DFT results

| formula | space group | case | theory | result |
|---|---|---|---|---|
| FeCo₄Ni₂Pd | Pm, no. 6 | - | SevenNet-0 (machine-learned potential) | incompressibility 179 GPa |
| beta′-TaRu | - | at 4 GPa | WC | density of states N(E) averaged over approximately EF ± 0.2 eV 0.995 states/eV per atom; avg. Fermi velocity vF 4.951 10⁵ m/s |